DFT results

When In substituting for Al in Y2Cu4AlGe3 [P-4m2] (1 in 4) is calculated with r2SCAN-L (remark: doubtful: it includes the strain energy of another functional's geometry), the substitution energy E<sub>sub</sub> is 0.71 eV. When cadmium replacing silver in RaAgSF [P4/nmm] (1 in 8) is calculated with PET-MAD-S 1.6 (machine-learned potential), the substitution energy E<sub>sub</sub> is 0.86 eV. When hafnium replacing antimony (6-fold site) in Sb<sub>4</sub>Te<sub>3</sub> [R-3m] (1 in 16) is calculated with DFT-r2SCAN, the substitution energy E<sub>sub</sub> is -1.57 eV. When nickel replacing iron in epsilon-iron monosilicide [P2<sub>1</sub>3] (1 in 16) is calculated with PET-OMat-S (machine-learned potential), the substitution energy E<sub>sub</sub> is -0.03 eV. When gallium replacing tin (site 2 of 2) in ordered Sn<sub>0.25</sub>Si<sub>0.75</sub> [P-4m2] (1 in 6) is calculated with r2SCAN+SOC, the substitution energy E<sub>sub</sub> is -0.16 eV. When vanadium at a substitutional site (12-fold site) in A15 tungsten (1 in 32) is calculated with AM05 (remark: doubtful: it includes the strain energy of another functional's geometry), the substitution energy E<sub>sub</sub> is -0.14 eV. When iron at a substitutional site in bcc gold (1 in 32) is calculated with PET-OMat-S (machine-learned potential), the substitution energy E<sub>sub</sub> is 0.73 eV. When Ge substituting for Al in In2AlPSb2 [I-4m2] (1 in 5) is calculated with DFT-PBEsol (remark: doubtful), the substitution energy E<sub>sub</sub> is 0.86 eV. When zinc replacing gold (site 1 of 3) in Ca<sub>3</sub>Au<sub>4</sub> [R-3] (1 in 16) is calculated with DFT-HSE06, the substitution energy E<sub>sub</sub> is 0.98 eV. We ran DFT-r2SCAN on barium replacing cesium in Cs<sub>2</sub>ZrBr<sub>5</sub>I [I4mm] (1 in 8) and found that its substitution energy E<sub>sub</sub> is -0.47 eV. We ran DFT-r2SCAN on lithium replacing gold in Nb<sub>3</sub>Au<sub>2</sub> [I4/mmm] (1 in 10) and found that its substitution energy E<sub>sub</sub> is 0.52 eV. We ran SevenNet-l3i5 (machine-learned potential) on Cd substituting for Zn (next to 4 S) in Mg2Zn2S3Se [R3m] (1 in 8) and found that its substitution energy E<sub>sub</sub> is 0.32 eV. When germanium replacing aluminum (next to 3 P and 1 Sb) in Al<sub>5</sub>PAsSb<sub>3</sub> [R3m] (1 in 20) is calculated with DFT (LDA) (remark: doubtful: it includes the strain energy of another functional's geometry), the substitution energy E<sub>sub</sub> is 1.48 eV. We ran DFT (LDA) on zinc replacing aluminum in a sheet of aluminum chloride (1 in 8) (remark: doubtful: it includes the strain energy of another functional's geometry) and found that its substitution energy E<sub>sub</sub> is 3.98 eV. We ran DFT-r2SCAN on Sb substituting for Si (next to 4 Hf and 4 Si) in HfSi2 [C2/c] (1 in 20) and found that its substitution energy E<sub>sub</sub> is 1.12 eV. We ran r2SCAN+SOC on gold replacing copper in Ti<sub>3</sub>Co<sub>2</sub>Cu<sub>3</sub> [P-62m] (1 in 9) (remark: doubtful: it includes the strain energy of another functional's geometry) and found that its substitution energy E<sub>sub</sub> is -0.83 eV.